Calculated properties

TlPuO₄ (P2₁/c); HSE06 hybrid DFT; computed band gap Eg 2.71 eV
BaAg₃Se₃ (Cmcm); r2SCAN+rVV10; net spin moment 0.00 Bohr magnetons per atom
KVWO₆ (Pnma); r2SCAN meta-GGA; V/N 14.1 Å³/atom
NbSiO₃N (Ima2); HSE06 hybrid DFT; net spin moment 0.00 Bohr magnetons per atom